Crystal & Space group & Theory & Result \\
\hline
Fe2CoNi3 & Cmmm & DFT-r2SCAN & real part of the dielectric function at 633 nm -3.6; imaginary permittivity ε″ at 633 nm 31 \\
BaCaZnTe₃ & Cmcm, orthorhombic & r²SCAN + SOC & spin splitting of the valence band 0.00 meV; valence-band spin-splitting constant 0.00 eV Å; conduction-band spin splitting 0.00 meV; k-linear conduction-band spin-splitting coefficient 0.00 eV Å \\
Na₂MgCrH₆ & P4/mmm, tetragonal & DFT-r2SCAN & absorption cross section per particle volume (C_abs/V) for a small sphere immersed in water, 400 to 700 nm 5.0 μm²/μm³; absorption cross section per particle volume (C_abs/V) for a small sphere immersed in water, 700 to 1350 nm 28 μm²/μm³ \\
La₂ZrRh₄As₃ & P4̄m2, tetragonal & DFT-r2SCAN & Fermi-level DOS projected onto La 5d orbitals (per eV per La atom) 0.62; Fermi-level DOS projected onto La 4f orbitals (per eV per La atom) 0.089; Fermi-level DOS projected onto Zr 4d orbitals (per eV per Zr atom) 0.97; Fermi-level DOS projected onto Rh 4d orbitals (per eV per Rh atom) 0.57; Fermi-level DOS projected onto As 4s orbitals (per eV per As atom) 0.014; Fermi-level DOS projected onto As 4p orbitals (per eV per As atom) 0.29 \\
CsAgBr2 & Cmcm & r²SCAN+rVV10 & mean atoms-in-molecules (AIM) charge on Cs 0.84 e; mean atoms-in-molecules (AIM) charge on Ag 0.47 e; mean atoms-in-molecules (AIM) charge on Br -0.66 e \\
PdPt₅ & Cmmm, orthorhombic & DFT-r2SCAN & mean atoms-in-molecules (AIM) charge on Pd 0.15 e; mean atoms-in-molecules (AIM) charge on Pt -0.03 e \\
SrCa₅O₆ & C2/m, monoclinic & DFT-r2SCAN & stiffness coefficient c46 3.3 GPa \\
Fe₂Ni₆Pt & C2/m, monoclinic & DFT-r2SCAN & shortest Ni–Ni bond length 2.43 Å; nearest-neighbour Fe–Ni distance 2.44 Å; nearest-neighbour Ni–Pt distance 2.55 Å \\
C₁₃H₉CoNO₅ & Imma, orthorhombic & r²SCAN+rVV10 shifted to the HSE06 gap & refractive index along the a axis at 589 nm 1.75; RI at 589 nm (along b) 1.87; RI at 589 nm (along c) 1.75 \\
Sr₂AlGeP & P2₁/m, monoclinic & r²SCAN+rVV10 & electron DOS effective mass 1.7 mₑ; effective density of states for electrons at T = 300 K 5.5e+19 cm⁻³; ΔE to next CB 0.00 eV; m_h* 0.26 mₑ; hole DOS effective mass 0.51 mₑ; N_v at 300 K 9.1e+18 cm⁻³ \\
Mg₂AgZn & Pmmm, orthorhombic & DFT-r2SCAN & interband part of Im ε(ω) at a photon energy of 0.5 eV 67; interband part of Im ε(ω) at a photon energy of 0.75 eV 40; interband part of Im ε(ω) at a photon energy of 1 eV 32; interband part of Im ε(ω) at a photon energy of 1.25 eV 45; interband part of Im ε(ω) at a photon energy of 1.5 eV 47; interband part of Im ε(ω) at a photon energy of 2 eV 14 \\
Ni₂FeSbO₆ & R3, rhombohedral & r²SCAN+U shifted to the HSE06 gap & photon energy hν at the 1 per micron onset of direct absorption 3.37 eV; calculated absorption edge offset above E_g 0.02 eV; photon energy hν at the 10 per micron onset of direct absorption 3.58 eV; direct-transition absorption coefficient α(589 nm) 0.00 per μm; maximum theoretical PV efficiency for a 0.5-micrometer-thick absorber (direct absorption only) 1.8 % \\
K₂NaPaO₄ & P2/m, monoclinic & DFT-r2SCAN & average Bader volume of K 19.1 Å3; average Bader volume of Na 8.5 Å3; average Bader volume of Pa 16.4 Å3; average Bader volume of O 17.0 Å3 \\
LaRhGa4 & Cmcm & DFT-r2SCAN & resistivity–mean free path product along the worst axis 36.3 ×10⁻¹⁶ Ω m² \\
V₅Mn₄Ir & P4/mmm, tetragonal & DFT-r2SCAN & average Bader volume of V 11.1 Å3; average Bader volume of Mn 14.7 Å3; average Bader volume of Ir 20.0 Å3 \\
HfNiZn11 & C2/m & DFT-r2SCAN & average Bader volume of Hf 16.1 Å3; average Bader volume of Ni 13.0 Å3; average Bader volume of Zn 14.0 Å3 \\
KNaZrS₃ & C2/c, monoclinic & r²SCAN+rVV10 shifted to the HSE06 gap & index of refraction at 26° to the a-axis for a wavelength of 589 nm 2.16; RI at 589 nm (along b) 2.38; refractive index (589 nm, 12° from c) 2.38 \\
LaIr₄Si₂ & P4₂/mnm, tetragonal & DFT-r2SCAN & mean atoms-in-molecules (AIM) charge on La 1.60 e; mean atoms-in-molecules (AIM) charge on Ir -0.77 e; mean atoms-in-molecules (AIM) charge on Si 0.75 e \\
Ca2Ni2Ga & C2/c & DFT-r2SCAN & Ni 3d PDOS per atom integrated over occupied states 9.0; centroid of the occupied Ni 3d PDOS (E_F = 0) -1.56 eV; Ga 4s PDOS per atom integrated over occupied states 1.5; centroid of the occupied Ga 4s PDOS (E_F = 0) -6.45 eV; Ga 4p PDOS per atom integrated over occupied states 3.0; centroid of the occupied Ga 4p PDOS (E_F = 0) -2.37 eV \\
Ba3Pd2Au4 & C2/m & DFT-r2SCAN & absorption cross section per particle volume (C_abs/V) for a small sphere immersed in water, 400 to 700 nm 19 μm²/μm³; absorption cross section per particle volume (C_abs/V) for a small sphere immersed in water, 700 to 1350 nm 7.6 μm²/μm³ \\
Fr₂RaNb₂O₇ & C2/m, monoclinic & DFT-r2SCAN & B_0 39 GPa \\
Na₂Cu(NO₃)₄ & P2₁/c, monoclinic & r²SCAN+U & Cu local moment 0.69 μ_B \\
Y₃Mg₂Cu₇ & R3̄m, rhombohedral & DFT-r2SCAN & mean atoms-in-molecules (AIM) charge on Y 1.52 e; mean atoms-in-molecules (AIM) charge on Mg 1.45 e; mean atoms-in-molecules (AIM) charge on Cu -1.06 e \\
C₂₁H₁₆ClNO & P1̄, triclinic & r²SCAN+rVV10 & effective mass of holes in a direction inclined at 21° to [111̄] 6.6 mₑ; effective mass of holes in a direction inclined at 14° to [11̄1] 8.2 mₑ; effective mass of holes in a direction inclined at 9° to [11̄1̄] 40 mₑ \\